DFT results

When CaIrRuSi2 (space group #119) is calculated with HSE06, the volume per atom is 16.7 Å³/atom.
We ran HSE06 on AcN4VZn2 (space group #121) ([001] axis strained uniaxially by -1%) and found that its computed band gap Eg is 2.39 eV.
We ran r²SCAN on ScPOTeSe2 (space group P1) (remark: doubtful) and found that its low-frequency dielectric constant is 12.3.
When Li2S5Sr2Th (space group #12) is calculated with MACE-MPA-0 (machine-learned potential) (remark: without LO-TO splitting), the highest-frequency Γ mode without LO–TO splitting is 361 cm⁻¹.
We ran optB86b-vdW on ordered W0.5Mo0.5N (space group #38) and found that its average DOS within approximately ±0.2 eV of the Fermi level is 0.547 states/eV per atom.
When CoInO4 (space group #14) is calculated with SevenNet-l3i5 (machine-learned potential) (remark: without LO-TO splitting), the highest-frequency Γ mode without LO–TO splitting is 613 cm⁻¹.
We ran HSE06 on ordered ZnS0.25Se0.25Te0.5 (space group #8) (+3% strain along [010], no Poisson relaxation) and found that its computed band gap Eg is 1.24 eV.
We ran DD-r2SCANH on ordered Al0.25Ga0.75Se (space group #5) and found that its computed band gap Eg is 1.97 eV.
When Ru2AgCu3 (space group Amm2) (at 3 GPa) is calculated with HSE06, the volume per atom is 13.3 Å³/atom.
When MgZn4S3Te2 (space group I-4m2) (on the lattice of MgCd4S3Te2) is calculated with r²SCAN, the computed band gap Eg is 1.25 eV.
We ran r²SCAN on MoNb3W2 (space group #10) and found that its frequency of the lowest Γ-point optical mode (negative values denote imaginary frequencies) is 105.1 cm⁻¹.
We ran r²SCAN on Co4MoTa (space group #216) (lattice fixed to that of HfMoCo4) and found that its average DOS within approximately ±0.2 eV of the Fermi level is 0.860 states/eV per atom, its spin polarization ratio near the Fermi energy is 0.67 %, its maximum local spin moment is 1.747 μ_B, its Drude ħω_p (rms average over x, y and z) is 3.368 eV and its ⟨ρλ⟩ (orientational average) is 13.01 10⁻¹⁶ Ω m².
When CoLa2Sn (space group #160) is calculated with AM05 (remark: doubtful: it includes the strain energy of another functional's geometry), the formation energy is -0.30 eV atom⁻¹.
When Hf2Se6Sn (space group #164) (+1.5% (0001) biaxial strain) is calculated with LDA (remark: doubtful: the gap is so narrow that the bands may be crossed or inverted), the computed band gap Eg is 0.11 eV.
When ScInO3 (space group Pna21) is calculated with r²SCAN, the crystallographic density Dx is 5.840 g cm⁻³, the mean distance to the closest neighbouring atom is 2.088 Å, the lattice parameter a is 5.541 Å, the b-axis lattice constant is 5.417 Å, the lattice constant c is 7.873 Å and the average distance from the Sc site to its 5 nearest neighbors is 2.112 Å.
When ordered Ba0.5Sr0.5Pb2Te3 (space group #12) ([010] axis strained uniaxially by -2.4%) is calculated with PET-OMAD-S (machine-learned potential), the volume per atom is 35.2 Å³/atom.